[r2SCAN] MgZrZnAl [Pmmm]: calculated band gap = 0.0 eV
[HSE06] PdPuI6 [C2/m]: calculated band gap = 0.8 eV